DFT results

crystal & symmetry & case & theory & remark & result \\
\hline
α-quartz GeO2 & - & Ta-on-Ge substitution & DD-RSH-CAM & this method missed its lab check & highest stable charge 1 e; lowest stable charge -1 e \\
bixbyite In2O3 & Ia-3 & Cu interstitial & HSE06 & a lower state may be missing; a charge may not be stable; the carriers may be the host's own; this method missed its lab check & highest stable charge 3 e \\
diamond cubic Si & - & Cr interstitial & HSE06 & a lower state may be missing; this method missed its lab check & highest stable charge 1 e; lowest stable charge 0.00 e \\
AlSb & F-43m & As on Al's site & r2SCAN+rVV10 with HSE06 band edges & a charge may not be stable & highest stable charge 2 e \\
α-Ge & - & K on a lattice site & r2SCAN with HSE06 band edges & a further charge may be stable; this method missed its lab check & highest stable charge 0.00 e \\
GeSi3 & P-4m2 & Ni-on-Ge substitution, alloy with ordered site occupancies & DD-RSH-CAM & a further charge may be stable; this method missed its lab check & highest stable charge 0.00 e \\
rock-salt MgO & - & Cr interstitial & DD-RSH-CAM & a lower state may be missing; the guest may have taken a host atom's site; this method missed its lab check & highest stable charge 3 e \\
FeSi-type RuSi & P213 & interstitial H & DD-RSH-CAM & this method missed its lab check & highest stable charge 1 e; lowest stable charge 0.00 e \\
Dy2O3 & Ia-3 & Cl-on-O substitution & r2SCAN with HSE06 band edges & a further charge may be stable; this method missed its lab check & highest stable charge 1 e; lowest stable charge 0.00 e \\
2H-WSe2 & - & C interstitial & HSE06 & a lower state may be missing; this method missed its lab check & highest stable charge 0.00 e; lowest stable charge -2 e \\
hexagonal La2O3 & - & Cu interstitial & r2SCAN with HSE06 band edges & a further charge may be stable; a lower state may be missing & highest stable charge 3 e; lowest stable charge -1 e \\
wurtzite AlN & P63mc & Be on Al's site & HSE06 & a further charge may be stable; not checked against measurements & highest stable charge 0.00 e; lowest stable charge -1 e \\
zinc-blende GaAs & - & Zn interstitial & HSE06 & a lower state may be missing; this method missed its lab check & highest stable charge 2 e; lowest stable charge 0.00 e \\
substitutional defect Cr_Te in an unsupported 2H-MoTe2 sheet one monolayer thick & - & - & HSE06 & - & highest stable charge 1 e; lowest stable charge -1 e \\
alpha-Ga2O3 & - & Y-on-Ga substitution & r2SCAN with HSE06 band edges & - & highest stable charge 1 e; lowest stable charge 0.00 e \\
zinc-blende BN & - & Fe-on-B substitution & r2SCAN with HSE06 band edges & this method missed its lab check & highest stable charge 1 e \\
α-GeSe & Pnma & Zr on Ge's site & r2SCAN+rVV10 with HSE06 band edges & a further charge may be stable & highest stable charge 2 e; lowest stable charge 0.00 e \\
4H-SiC & P6_3mc & Li-on-C substitution, Wyckoff 2a site, 4-fold coordinated by Si, mean neighbour distance 1.89 Å & HSE06 & a further charge may be stable & highest stable charge 3 e; lowest stable charge -1 e \\
AlIn3As4 & P-43m & Mo-on-In substitution, alloy with ordered site occupancies & HSE06 & - & highest stable charge 1 e; lowest stable charge 0.00 e \\
zinc-blende CdS & F-43m & interstitial Ta & HSE06 & a lower state may be missing; a further charge may be stable; this method missed its lab check & highest stable charge 5 e; lowest stable charge 0.00 e \\
Al7ScN8 & Cm & Hf-on-Sc substitution, alloy with ordered site occupancies & r2SCAN with HSE06 band edges & a further charge may be stable; this method missed its lab check & highest stable charge 1 e; lowest stable charge 0.00 e \\
wurtzite CdSe & P63mc & interstitial Ru & HSE06 & a lower state may be missing; a further charge may be stable; this method missed its lab check & highest stable charge 2 e; lowest stable charge 0.00 e \\
rhombohedral Sb2Te3 & - & F-on-Te substitution, Wyckoff 3a site, 6-fold coordinated by Sb, mean neighbour distance 3.16 Å & r2SCAN+rVV10 with HSE06 band edges & this method missed its lab check & highest stable charge 1 e; lowest stable charge -1 e \\
Al2MgO4 spinel & - & Cr-on-Al substitution & HSE06 & this method missed its lab check & highest stable charge 1 e; lowest stable charge -1 e \\
ferroelectric NbLiO3 & R3c & Cr-on-Nb substitution & r2SCAN with HSE06 band edges & a further charge may be stable; this method missed its lab check & highest stable charge 1 e; lowest stable charge -2 e \\
zinc-blende GaSb & F-43m & Cr interstitial & r2SCAN+rVV10 with HSE06 band edges & a lower state may be missing; a further charge may be stable & highest stable charge 1 e; lowest stable charge 0.00 e \\
monoclinic As2Se3 & P2_1/c & Sb-on-Se substitution, occupying 4e with 2 As neighbours at an average 2.45 Å & r2SCAN+rVV10 with HSE06 band edges & a charge may not be stable; a further charge may be stable; this method missed its lab check & highest stable charge 3 e \\
monoclinic HfO2 & - & K-on-Hf substitution & DD-RSH-CAM & a further charge may be stable & highest stable charge 1 e; lowest stable charge -3 e \\
zinc-blende GeSi & - & Er-on-Si substitution & HSE06 & not checked against measurements & highest stable charge 1 e; lowest stable charge -1 e \\
2H-MoSe2 & P63/mmc & P on Se's site & r2SCAN+rVV10 with HSE06 band edges & this method missed its lab check & highest stable charge 0.00 e; lowest stable charge -1 e \\
cubic BAs & F-43m & interstitial Mo & HSE06 & a lower state may be missing; this method missed its lab check & highest stable charge 1 e; lowest stable charge 0.00 e \\
Al7GaN8 & Cm & Si-on-Ga substitution, alloy with ordered site occupancies & DD-RSH-CAM & this method missed its lab check & highest stable charge 1 e; lowest stable charge 0.00 e \\